Within r2SCAN, P substituting for Al at the Σ5 (210)[001] symmetric tilt grain boundary in CsCl-type RuAl (2.51 solute atoms per nm²) is found to have a shortest P-Ru distance of 2.28 Å, a shortest P-Al distance of 2.67 Å and an expansion normal to the boundary, relative to the clean one of -0.04 Å.